{"compound": "titanium diboride", "space_group": "#191", "system": "interstitial N (N_{i}) diffusion, slowest diffusion direction, parallel to the (001) plane", "method": "RPBE + harmonic transition-state theory on rescaled r2SCAN geometries and vibrations", "remark": "not checked against measurements; one hop wasn't confirmed by a DFT saddle, so a barrier may be higher; most of the impurity would be trapped at vacancies, so a measured diffusivity would be lower; reaching this path from the most stable site may cost more", "log10 diffusivity (m²/s, T = 100 °C)": -12.0, "log10 diffusivity (m²/s, T = 400 °C)": -10.2, "log10 diffusivity (m²/s, T = 800 °C)": -9.3, "activation energy for diffusion from the Arrhenius slope at 400 °C [eV]": 0.30, "base-10 logarithm of the Arrhenius prefactor for diffusion in m²/s at 400 °C": -7.9}
{"compound": "ditungsten carbide", "space_group": "#162", "system": "interstitial Cl (Cl_{i}) diffusion, along the fastest diffusion direction, in the (001) plane", "method": "r2SCAN+rVV10 + harmonic transition-state theory on rescaled r2SCAN geometries and vibrations", "remark": "not checked against measurements; the barrier for three-dimensional diffusion is at rougher settings; most of the impurity would be trapped at vacancies, so a measured diffusivity would be lower; reaching this path from the most stable site may cost more", "log10 diffusivity (m²/s, T = 100 °C)": -23.6, "log10 diffusivity (m²/s, T = 400 °C)": -16.0, "log10 diffusivity (m²/s, T = 800 °C)": -12.4, "activation energy for diffusion from the Arrhenius slope at 400 °C [eV]": 1.28, "base-10 logarithm of the Arrhenius prefactor for diffusion in m²/s at 400 °C": -6.4}
{"compound": "an extra O atom in amorphous Ta39Al14N47", "system": "mean over cells, no tunneling", "method": "PBEsol + harmonic transition-state theory on rescaled r2SCAN geometries and vibrations", "remark": "not checked against measurements; a most stable site has a host atom moved to another place, and a lower one may have been missed; a lower path may have been missed; an unconverged hop may be higher; the glass itself settled at a site, which makes this unsure; for H in metallic glasses such barriers are mostly above the measured ones; a learned potential made the glass; may be off by several orders of magnitude", "base-10 logarithm of the diffusivity in m²/s at 25 °C": -46.2, "base-10 logarithm of the diffusivity in m²/s at 100 °C": -38.2, "base-10 logarithm of the diffusivity in m²/s at 400 °C": -24.1}
{"compound": "NiSi2", "space_group": "Fm-3m", "system": "O migration by the interstitial mechanism", "method": "r2SCAN+rVV10 + harmonic transition-state theory on rescaled r2SCAN geometries and vibrations", "remark": "not checked against measurements", "log10 diffusivity (m²/s, T = 100 °C)": -18.9, "log10 diffusivity (m²/s, T = 400 °C)": -13.4, "log10 diffusivity (m²/s, T = 800 °C)": -10.9, "activation energy for diffusion from the Arrhenius slope at 400 °C [eV]": 0.92, "base-10 logarithm of the Arrhenius prefactor for diffusion in m²/s at 400 °C": -6.6}
{"compound": "additional N atom in a-Ta50Si20N30", "system": "averaged over the simulated samples, no tunneling contribution", "method": "r2SCAN + harmonic transition-state theory", "remark": "not checked against measurements; the glass itself settled at a site, which makes this unsure; exchange with the host's own atoms wasn't searched, and may be easier; for H in metallic glasses such barriers are mostly above the measured ones; a learned potential made the glass; may be off by several orders of magnitude", "base-10 logarithm of the diffusivity in m²/s at 25 °C": -44.7, "base-10 logarithm of the diffusivity in m²/s at 100 °C": -37.1, "base-10 logarithm of the diffusivity in m²/s at 400 °C": -23.4}
{"compound": "Nb4N3", "space_group": "#139", "system": "interstitial B (B_{i}) diffusion, B displacing N from its site, fastest direction lying in the (001) plane", "method": "RPBE + harmonic transition-state theory on rescaled r2SCAN geometries and vibrations", "remark": "not checked against measurements; a lower path may have been missed", "log10 diffusivity (m²/s, T = 100 °C)": -63.8, "log10 diffusivity (m²/s, T = 400 °C)": -37.7, "log10 diffusivity (m²/s, T = 800 °C)": -25.5, "activation energy for diffusion from the Arrhenius slope at 400 °C [eV]": 4.35, "base-10 logarithm of the Arrhenius prefactor for diffusion in m²/s at 400 °C": -5.1}
{"compound": "additional Br atom in a-Ti37Al27C36", "system": "averaged over the simulated samples, no tunneling contribution", "method": "r2SCAN + harmonic transition-state theory", "remark": "not checked against measurements; a most stable site has a host atom moved to another place, and a lower one may have been missed; mostly host atoms move at a saddle, so the prefactor is poor; a site's energy may be too low, if the glass itself settled; the chain of hops may not join up in DFT; the glass itself settled at a site, which makes this unsure; for H in metallic glasses such barriers are mostly above the measured ones; a learned potential made the glass; may be off by several orders of magnitude", "base-10 logarithm of the diffusivity in m²/s at 25 °C": -64.8, "base-10 logarithm of the diffusivity in m²/s at 100 °C": -53.2, "base-10 logarithm of the diffusivity in m²/s at 400 °C": -32.6}
{"compound": "an extra F atom in amorphous Al60Ti40", "system": "mean over cells, no tunneling", "method": "r2SCAN + harmonic transition-state theory", "remark": "not checked against measurements; the chain of hops may not join up in DFT; for H in metallic glasses such barriers are mostly above the measured ones; a learned potential made the glass; may be off by several orders of magnitude", "base-10 logarithm of the diffusivity in m²/s at 25 °C": -32.3, "base-10 logarithm of the diffusivity in m²/s at 100 °C": -27.1, "base-10 logarithm of the diffusivity in m²/s at 400 °C": -17.8}
{"compound": "TaSi2", "space_group": "P6222", "system": "B migration by the interstitial mechanism, in the fastest direction, within the (001) plane", "method": "PBEsol + harmonic transition-state theory on rescaled r2SCAN geometries and vibrations", "remark": "not checked against measurements; most of the impurity would be trapped at vacancies, so a measured diffusivity would be lower", "log10 diffusivity (m²/s, T = 100 °C)": -32.6, "log10 diffusivity (m²/s, T = 400 °C)": -20.6, "log10 diffusivity (m²/s, T = 800 °C)": -15.0, "activation energy for diffusion from the Arrhenius slope at 400 °C [eV]": 1.99, "base-10 logarithm of the Arrhenius prefactor for diffusion in m²/s at 400 °C": -5.7}
{"compound": "titanium monosilicide", "space_group": "#62", "system": "interstitial S (S_{i}) diffusion, slowest axis ∥ [001]", "method": "PBEsol + harmonic transition-state theory on rescaled r2SCAN geometries and vibrations", "remark": "not checked against measurements; most of the impurity would be trapped at vacancies, so a measured diffusivity would be lower", "log10 diffusivity (m²/s, T = 100 °C)": -37.1, "log10 diffusivity (m²/s, T = 400 °C)": -23.2, "log10 diffusivity (m²/s, T = 800 °C)": -16.8, "activation energy for diffusion from the Arrhenius slope at 400 °C [eV]": 2.30, "base-10 logarithm of the Arrhenius prefactor for diffusion in m²/s at 400 °C": -6.1}
{"compound": "zirconium nitride", "space_group": "#225", "system": "interstitial B (B_{i}) diffusion, stable configuration: substitutional B on the N sublattice plus the ejected N atom", "method": "r2SCAN+rVV10 + harmonic transition-state theory on rescaled r2SCAN geometries and vibrations", "remark": "not checked against measurements; most of the impurity would be trapped at vacancies, so a measured diffusivity would be lower", "log10 diffusivity (m²/s, T = 100 °C)": -42.6, "log10 diffusivity (m²/s, T = 400 °C)": -26.6, "log10 diffusivity (m²/s, T = 800 °C)": -19.1, "activation energy for diffusion from the Arrhenius slope at 400 °C [eV]": 2.66, "base-10 logarithm of the Arrhenius prefactor for diffusion in m²/s at 400 °C": -6.6}
{"compound": "niobium diboride", "space_group": "#191", "system": "interstitial Cl (Cl_{i}) diffusion, slowest diffusion direction, parallel to the (001) plane", "method": "RPBE + harmonic transition-state theory on rescaled r2SCAN geometries and vibrations", "remark": "not checked against measurements; the real crystal is probably full of vacancies, unlike this ideal one; the small cell strains the interstitial, raising its energy; the small cell strains the saddle, raising its energy; most of the impurity would be trapped at vacancies, so a measured diffusivity would be lower", "log10 diffusivity (m²/s, T = 100 °C)": -16.6, "log10 diffusivity (m²/s, T = 400 °C)": -12.3, "log10 diffusivity (m²/s, T = 800 °C)": -10.3, "activation energy for diffusion from the Arrhenius slope at 400 °C [eV]": 0.71, "base-10 logarithm of the Arrhenius prefactor for diffusion in m²/s at 400 °C": -6.9}
{"compound": "RhSi", "space_group": "Pnma", "system": "He migration by the interstitial mechanism, on the way He takes a site of Si and pushes that atom out, in the slowest direction, along [100]", "method": "RPBE + harmonic transition-state theory on rescaled r2SCAN geometries and vibrations", "remark": "not checked against measurements", "log10 diffusivity (m²/s, T = 100 °C)": -21.2, "log10 diffusivity (m²/s, T = 400 °C)": -14.4, "log10 diffusivity (m²/s, T = 800 °C)": -11.2, "activation energy for diffusion from the Arrhenius slope at 400 °C [eV]": 1.15, "base-10 logarithm of the Arrhenius prefactor for diffusion in m²/s at 400 °C": -5.8}
{"compound": "AuAl2", "space_group": "Fm-3m", "system": "Br migration by the interstitial mechanism", "method": "RPBE + harmonic transition-state theory on rescaled r2SCAN geometries and vibrations", "remark": "not checked against measurements; the lowest interstitial has a host atom off its site, which may take a high barrier to reach; in the undisturbed crystal it would dissolve less, bind to vacancies much more strongly and perhaps move faster; the barrier differs much at the rougher settings that chose the path; most of the impurity would be trapped at vacancies, so a measured diffusivity would be lower; reaching this path from the most stable site may cost more", "log10 diffusivity (m²/s, T = 100 °C)": -14.2, "log10 diffusivity (m²/s, T = 400 °C)": -11.1, "log10 diffusivity (m²/s, T = 800 °C)": -9.7, "activation energy for diffusion from the Arrhenius slope at 400 °C [eV]": 0.51, "base-10 logarithm of the Arrhenius prefactor for diffusion in m²/s at 400 °C": -7.3}
{"compound": "molybdenum disilicide", "space_group": "#139", "system": "interstitial S (S_{i}) diffusion, slowest axis ∥ [001]", "method": "RPBE + harmonic transition-state theory on rescaled r2SCAN geometries and vibrations", "remark": "not checked against measurements; most of the impurity would be trapped at vacancies, so a measured diffusivity would be lower", "log10 diffusivity (m²/s, T = 100 °C)": -22.4, "log10 diffusivity (m²/s, T = 400 °C)": -15.4, "log10 diffusivity (m²/s, T = 800 °C)": -12.2, "activation energy for diffusion from the Arrhenius slope at 400 °C [eV]": 1.16, "base-10 logarithm of the Arrhenius prefactor for diffusion in m²/s at 400 °C": -6.7}
{"compound": "zirconium diboride", "space_group": "#191", "system": "interstitial O (O_{i}) diffusion, along the fastest diffusion direction, in the (001) plane", "method": "r2SCAN+rVV10 + harmonic transition-state theory on rescaled r2SCAN geometries and vibrations", "remark": "not checked against measurements", "log10 diffusivity (m²/s, T = 100 °C)": -21.0, "log10 diffusivity (m²/s, T = 400 °C)": -14.8, "log10 diffusivity (m²/s, T = 800 °C)": -11.8, "activation energy for diffusion from the Arrhenius slope at 400 °C [eV]": 1.03, "base-10 logarithm of the Arrhenius prefactor for diffusion in m²/s at 400 °C": -7.0}
{"compound": "an extra Cl atom in amorphous Ta50C25N25", "system": "mean over cells, no tunneling", "method": "PBEsol + harmonic transition-state theory on rescaled r2SCAN geometries and vibrations", "remark": "not checked against measurements; a site's energy may be too low, if the glass itself settled; a most stable site has a host atom moved to another place, and a lower one may have been missed; mostly host atoms move at a saddle, so the prefactor is poor; the glass itself settled at a site, which makes this unsure; for H in metallic glasses such barriers are mostly above the measured ones; a learned potential made the glass; may be off by several orders of magnitude", "base-10 logarithm of the diffusivity in m²/s at 25 °C": -82.8, "base-10 logarithm of the diffusivity in m²/s at 100 °C": -67.6, "base-10 logarithm of the diffusivity in m²/s at 400 °C": -40.6}
{"compound": "molybdenum mononitride", "space_group": "#62", "system": "interstitial Br (Br_{i}) diffusion, stable site: Br in place of N, N pushed out, slowest path, the [001] direction", "method": "r2SCAN + harmonic transition-state theory", "remark": "not checked against measurements; the small cell strains the interstitial, raising its energy; the small cell strains the saddle, raising its energy; the barrier along one axis is at rougher settings; one hop wasn't confirmed by a DFT saddle, so a barrier may be higher; a lower path may have been missed; most of the impurity would be trapped at vacancies, so a measured diffusivity would be lower", "log10 diffusivity (m²/s, T = 100 °C)": -73.9, "log10 diffusivity (m²/s, T = 400 °C)": -44.0, "log10 diffusivity (m²/s, T = 800 °C)": -30.2, "activation energy for diffusion from the Arrhenius slope at 400 °C [eV]": 4.97, "base-10 logarithm of the Arrhenius prefactor for diffusion in m²/s at 400 °C": -6.8}
{"compound": "IrAl", "space_group": "#221", "system": "interstitial Br (Br_{i}) diffusion", "method": "r2SCAN + harmonic transition-state theory", "remark": "not checked against measurements; the real crystal is probably full of vacancies, unlike this ideal one; the small cell strains the interstitial, raising its energy; the small cell strains the saddle, raising its energy; the path seems to pass a lower site, so the real barrier is higher; most of the impurity would be trapped at vacancies, so a measured diffusivity would be lower", "log10 diffusivity (m²/s, T = 100 °C)": -21.6, "log10 diffusivity (m²/s, T = 400 °C)": -15.3, "log10 diffusivity (m²/s, T = 800 °C)": -12.4, "activation energy for diffusion from the Arrhenius slope at 400 °C [eV]": 1.05, "base-10 logarithm of the Arrhenius prefactor for diffusion in m²/s at 400 °C": -7.5}
{"compound": "an extra O atom in amorphous W2N", "system": "mean over cells, no tunneling", "method": "r2SCAN + harmonic transition-state theory", "remark": "not checked against measurements; a site's energy may be too low, if the glass itself settled; a cell of the glass isn't fully settled; the settled glass's own saddles weren't calculated, which makes the barrier unsure; a most stable site has a host atom moved to another place, and a lower one may have been missed; the glass itself settled at a site, which makes this unsure; one hop may have a higher saddle; for H in metallic glasses such barriers are mostly above the measured ones; a learned potential made the glass; may be off by several orders of magnitude", "base-10 logarithm of the diffusivity in m²/s at 25 °C": -57.4, "base-10 logarithm of the diffusivity in m²/s at 100 °C": -47.2, "base-10 logarithm of the diffusivity in m²/s at 400 °C": -29.2}
{"compound": "additional F atom in a-W2N", "system": "averaged over the simulated samples, no tunneling contribution", "method": "PBEsol + harmonic transition-state theory on rescaled r2SCAN geometries and vibrations", "remark": "not checked against measurements; a cell of the glass isn't fully settled; the settled glass's own saddles weren't calculated, which makes the barrier unsure; a most stable site has a host atom moved to another place, and a lower one may have been missed; leaves out a cell with no converged saddle; for H in metallic glasses such barriers are mostly above the measured ones; a learned potential made the glass; may be off by several orders of magnitude", "base-10 logarithm of the diffusivity in m²/s at 25 °C": -57.6, "base-10 logarithm of the diffusivity in m²/s at 100 °C": -47.4, "base-10 logarithm of the diffusivity in m²/s at 400 °C": -29.4}
{"compound": "additional Cl atom in a-Ti42Si8N50", "system": "averaged over the simulated samples, no tunneling contribution", "method": "PBEsol + harmonic transition-state theory on rescaled r2SCAN geometries and vibrations", "remark": "not checked against measurements; a most stable site has a host atom moved to another place, and a lower one may have been missed; the glass itself settled at a site, which makes this unsure; a site's energy may be too low, if the glass itself settled; the glass itself settled at a saddle, which makes this unsure; mostly host atoms move at a saddle, so the prefactor is poor; for H in metallic glasses such barriers are mostly above the measured ones; a learned potential made the glass; may be off by several orders of magnitude", "base-10 logarithm of the diffusivity in m²/s at 25 °C": -72.5, "base-10 logarithm of the diffusivity in m²/s at 100 °C": -59.3, "base-10 logarithm of the diffusivity in m²/s at 400 °C": -36.0}